compound	space group	method	result
AgCa4Pd3	Pmm2	r2SCAN	bandwidth of hyperbolic dispersion 0.00 eV; average imaginary part of the interband relative permittivity (800–2500 nm) 25
CaMgAuAl	Cmc21	r2SCAN	unscreened intraband plasma energy 4.51 eV; minimum principal-axis bare plasma energy ħω_p,min 3.74 eV; lowest bulk plasmon energy 10.85 eV; plasmonic FOM (−Re ε/Im ε) at 633 nm 0.05; absorptance averaged over the solar spectrum in the opaque limit 38 %; visible light transmittance of a 10 nm film 26 %
Ga4PdPt3Sr2	P-4m2	r2SCAN	B_0 103 GPa
NbS2	P-6m2	r2SCAN+rVV10	electric field gradient (EFG) V_zz at niobium nuclei -7.81 ×10²¹ V/m²; EFG asymmetry parameter η at the Nb site 0.10; magnitude of C_Q(Nb) 60.4 MHz; highest Nb NQR frequency 10.1 MHz; electric field gradient (EFG) V_zz at sulfur nuclei -3.87 ×10²¹ V/m²; EFG asymmetry parameter η at the S site 0.01